## FeSi-type PtAl, +0.8% biaxial strain in the (111) plane
DFT-r2SCAN results
average DOS within approximately ±0.2 eV of the Fermi level: 0.196 states/eV per atom
strain energy: 1.856 meV per atom
avg. in-plane stress (+ = tension): 2.488 GPa

## HfTi<sub>2</sub>Te<sub>6</sub> in P-31m, No. 162
rev-vdW-DF2 results
average DOS within approximately ±0.2 eV of the Fermi level: 0.481 states/eV per atom

## Cu<sub>2</sub>GeSe<sub>3</sub> in Imm2, No. 44, on the lattice of Cu2GeS3
SG4 results
average DOS within approximately ±0.2 eV of the Fermi level: 0.091 states/eV per atom

## IrPt in R-3m, No. 166
DFT-HSE06 results
average DOS within approximately ±0.2 eV of the Fermi level: 0.900 states/eV per atom
Fermi-surface average of v<sub>F</sub>: 5.723 10⁵ m/s

## Nb2V3Al in R-3m, +2.4% biaxial strain in the (11-20) plane, other dimensions held
DFT-PBEsol results
average DOS within approximately ±0.2 eV of the Fermi level: 1.078 states/eV per atom
strain energy: 20.71 meV per atom
avg. in-plane stress (+ = tension): 8.737 GPa

## Hf<sub>2</sub>Nb<sub>2</sub>CN<sub>3</sub> in P4mm, No. 99
DFT-HSE06 results
average DOS within approximately ±0.2 eV of the Fermi level: 0.274 states/eV per atom

## Ca<sub>2</sub>ZnY in P4mm, No. 99
DFT-PBEsol results
average DOS within approximately ±0.2 eV of the Fermi level: 1.184 states/eV per atom
Fermi-surface average of v<sub>F</sub>: 1.826 10⁵ m/s
shear modulus (VRH average): 18.04 GPa
VRH-averaged elastic modulus E: 45.12 GPa
C11: 55.96 GPa
C12: 16.21 GPa

## CaRhAlSi<sub>2</sub> in I-4m2, No. 119
DFT-HSE06 results
average DOS within approximately ±0.2 eV of the Fermi level: 0.219 states/eV per atom
shear modulus (VRH average): 66.20 GPa
VRH-averaged elastic modulus E: 166.5 GPa
C11: 179.2 GPa
C12: 64.71 GPa
C13: 79.65 GPa

## Hf<sub>4</sub>AlSiC<sub>2</sub> in P-6m2, No. 187
vdW-DF3-opt1 results
average DOS within approximately ±0.2 eV of the Fermi level: 0.378 states/eV per atom

## MgAgZn in Imma, No. 74
mBEEF results
average DOS within approximately ±0.2 eV of the Fermi level: 0.250 states/eV per atom

## TiAsH in F-43m
rVV10 results
average DOS within approximately ±0.2 eV of the Fermi level: 0.795 states/eV per atom
Fermi-surface average of v<sub>F</sub>: 2.060 10⁵ m/s

## MgTiAu<sub>2</sub>Si<sub>2</sub> in P-6m2, No. 187, on the lattice of MgScAu2Si2
DFT-HSE06 results
average DOS within approximately ±0.2 eV of the Fermi level: 0.237 states/eV per atom
maximum local spin moment: 0.075 μ_B

## PdRh<sub>2</sub>Pt in I-4m2, No. 119
TM results
average DOS within approximately ±0.2 eV of the Fermi level: 1.649 states/eV per atom
Fermi-surface average of v<sub>F</sub>: 3.214 10⁵ m/s

## MgSc<sub>2</sub>Ir in Fm-3m, No. 225
DFT-HSE06 results
average DOS within approximately ±0.2 eV of the Fermi level: 0.700 states/eV per atom
Fermi-surface average of v<sub>F</sub>: 3.257 10⁵ m/s

## Sr2GaSn in Amm2
PBEsol+SOC results
average DOS within approximately ±0.2 eV of the Fermi level: 0.417 states/eV per atom
Fermi-surface average of v<sub>F</sub>: 3.456 10⁵ m/s

## PbGeP2 in I-42d
DFT-PBEsol results
average DOS within approximately ±0.2 eV of the Fermi level: 0.043 states/eV per atom

## Fe<sub>3</sub>Al<sub>2</sub>Ge in P-3m1, No. 164, on the lattice of Fe3Al2Si
LDA (VWN) results
average DOS within approximately ±0.2 eV of the Fermi level: 0.959 states/eV per atom
spin polarization ratio near the Fermi energy: -21.72 %
maximum local spin moment: 0.244 μ_B

## ZnMgPtSb in F-43m
DFT (LDA) results
average DOS within approximately ±0.2 eV of the Fermi level: 0.444 states/eV per atom
Fermi-surface average of v<sub>F</sub>: 7.663 10⁵ m/s

## MnFe<sub>2</sub>In in Fm-3m, No. 225
WC results
remark: doubtful
average DOS within approximately ±0.2 eV of the Fermi level: 1.674 states/eV per atom
Fermi-surface average of v<sub>F</sub>: 1.372 10⁵ m/s
spin polarization ratio near the Fermi energy: 21.41 %
maximum local spin moment: 2.131 μ_B

## Ba<sub>2</sub>RuRhGe<sub>2</sub> in P-4m2, No. 115
revTPSS results
average DOS within approximately ±0.2 eV of the Fermi level: 0.598 states/eV per atom

## ordered In<sub>0.5</sub>Ga<sub>0.5</sub>As<sub>0.5</sub>Sb<sub>0.5</sub> in P4mm, No. 99, -0.75% biaxial strain in the (001) plane
HISS+SOC results
average DOS within approximately ±0.2 eV of the Fermi level: 0.282 states/eV per atom
Fermi-surface average of v<sub>F</sub>: 9.760 10⁵ m/s
strain energy: 0.959 meV per atom
avg. in-plane stress (+ = tension): -0.812 GPa

## W<sub>2</sub>NbSb in P4<sub>2</sub>/mmc, No. 131
DFT (LDA) results
average DOS within approximately ±0.2 eV of the Fermi level: 0.516 states/eV per atom

## W<sub>8</sub>Hg in I4/mmm, No. 139
r²SCAN+SOC results
average DOS within approximately ±0.2 eV of the Fermi level: 0.541 states/eV per atom

## TiRu<sub>2</sub>Ge in Fm-3m, No. 225, +3.6% shear strain between [110] and [001]
DFT-r2SCAN results
average DOS within approximately ±0.2 eV of the Fermi level: 0.035 states/eV per atom
strain energy: 6.964 meV per atom
shear stress: 4.518 GPa